First-principles data

gas-phase electron-impact dissociative ionization WSCl3 + e⁻ → S⁺ + WCl3 + 2e⁻; ωB97M-V//ωB97X-D3(BJ) (remark: not checked against measurements); thermochemical threshold energy at 0 K 15.14 eV
gas-phase dissociative electron attachment e⁻ + Zr(NMe2)(OH)2 → Zr(NMe2)(OH) + OH⁻; CCSD(T)//ωB97X-D3(BJ) (remark: not checked against measurements; a ground state's spin is unsure); thermochemical threshold energy at 0 K 3.98 eV
the gas-phase dissociative ionization e⁻ + ZrCl2(NEtMe) → ZrCl2 + NEtMe⁺ (rearranged) + 2 e⁻; PBE0-D3(BJ)//ωB97X-D3(BJ) (remark: not checked against measurements); thermochemical threshold energy at 0 K 9.28 eV
the gas-phase dissociative ionization e⁻ + IrCp(C4H6) → IrCp⁺ + 1,3-C4H6 + 2 e⁻, ligand: butadiene; r²SCAN-D4//ωB97X-D3(BJ) (remark: not checked against measurements); thermochemical threshold energy at 0 K 11.30 eV
dissociative electron ionisation of isolated Ge(SH)4 (products: Ge(SH)3, SH⁺, 2 e⁻); B2GP-PLYP-D3(BJ)//ωB97X-D3(BJ) (remark: not checked against measurements); thermochemical threshold energy at 0 K 13.36 eV
electron-impact cracking of Si3H8 gas to SiH(SiH3)2⁺ + H + 2e⁻; r²SCAN-D4//ωB97X-D3(BJ) (remark: not checked against measurements); thermochemical threshold energy at 0 K 11.05 eV
gas-phase dissociative electron attachment e⁻ + Zr(NH2)(NMe2) → Zr(NH2)⁻ + NMe2; r²SCAN-D4//ωB97X-D3(BJ) (remark: not checked against measurements; a ground state's spin is unsure); thermochemical threshold energy at 0 K 3.20 eV
the gas-phase dissociative ionization e⁻ + HfCpH2 → HfH2 + Cp⁺ + 2 e⁻; B2GP-PLYP-D3(BJ)//ωB97X-D3(BJ) (remark: not checked against measurements); thermochemical threshold energy at 0 K 13.16 eV